According to rVV10, NiTa<sub>2</sub>F<sub>12</sub> (P-1, no. 2) has a formation energy per atom of -3.06 eV/atom.
At the LDA level, HfTiZr<sub>4</sub>Ga<sub>4</sub> (P4/m, no. 83) (remark: doubtful: it includes the strain energy of another functional's geometry) shows a formation energy per atom of -0.55 eV/atom.
At the PBEsol level, Fe<sub>12</sub>Ga<sub>3</sub>Ge (Imm2, no. 44) shows a formation energy per atom of -0.13 eV/atom.
At the BEEF-vdW level, WPd<sub>12</sub>Sn<sub>3</sub> (P4/mmm, no. 123) (remark: doubtful: it includes the strain energy of another functional's geometry) shows a formation energy per atom of -0.33 eV/atom.
At the MACE-MPA-0 (machine-learned potential) level, Ta<sub>2</sub>Nb (I4/mmm, no. 139) shows a formation energy per atom of -0.01 eV/atom.
According to HSE06, MgRhNiIn (F-43m, no. 216) (remark: doubtful: it includes the strain energy of another functional's geometry) has a formation energy per atom of -0.49 eV/atom.
At the SOGGA level, VHfTaC3 (I4mm) (remark: doubtful: it includes the strain energy of another functional's geometry) shows a formation energy per atom of -0.64 eV/atom.
At the PBEsol level, Na<sub>2</sub>SnI<sub>2</sub>Cl<sub>2</sub> (Cmmm, no. 65) shows a formation energy per atom of -1.29 eV/atom.
At the rMS-RPBEl level, an isolated sheet of ordered TiS<sub>0.5</sub>Te<sub>1.5</sub> (Pm, no. 6) (1-layer slab) (remark: doubtful: it includes the strain energy of another functional's geometry) shows a formation energy per atom of -0.90 eV/atom.
Experiment gives La2Al2O6 (R-3c) a formation enthalpy of -3588 kJ/mol, or -3.7185 eV/atom (298 K). According to revTPSS, lanthanum aluminate (LaAlO<sub>3</sub>) (C2/c, no. 15) (remark: doubtful: it includes the strain energy of another functional's geometry) has a formation energy per atom of -3.22 eV/atom.
According to rMS-RPBEl, CrAu<sub>8</sub>Ag<sub>2</sub> (P-1, no. 2) (remark: not the ground state; doubtful: it includes the strain energy of another functional's geometry) has a formation energy per atom of -0.04 eV/atom.
At the r2SCAN+SOC level, Hf<sub>3</sub>C<sub>2</sub>Si (P6<sub>3</sub>/mmc, no. 194) shows a formation energy per atom of -0.99 eV/atom.
When Mg3N2 (Ia-3) is measured, the formation enthalpy is -461 kJ/mol (cubic). At the PET-MAD-S 1.6 (machine-learned potential) level, anti-bixbyite magnesium nitride shows a formation energy per atom of -0.95 eV/atom.
At the SCAN+rVV10 level, Be3ZnSeTe3 (Pmm2) shows a formation energy per atom of -0.51 eV/atom.
At the MACE-MPA-0 (machine-learned potential) level, ordered In0.5Ga0.5Al4N2P3 (Cm) shows a formation energy per atom of -0.56 eV/atom.
At the optB86b-vdW level, TiRhCuSn (F-43m, no. 216) (remark: doubtful: it includes the strain energy of another functional's geometry) shows a formation energy per atom of -0.46 eV/atom.